First-principles data

At the HSE06 ΔSCF on r2SCAN geometries level, an O atom (neighbours Ga at 1.86 Å (which has 4 O), Zn at 1.98 Å (4 O), Zn at 2.24 Å (4 O), In at 2.25 Å (5 O); 2.43 Å from the defect) at an O vacancy (charge +2; the missing O was bonded to 2 In, 1 Ga and 1 Zn; nearest metals Ga at 2.1 Å, In at 2.4 Å, Zn at 2.6 Å, In at 2.8 Å and Zn at 3.2 Å) in amorphous InGaZnO4 (remark: not checked against measurements; a learned potential made the glass; includes a lasting rearrangement of the glass; without the cell's charged background, about 0.2 eV higher per unit of positive charge) shows a ΔBE(O 1s) relative to the O mean in the defect-free film of 0.67 eV.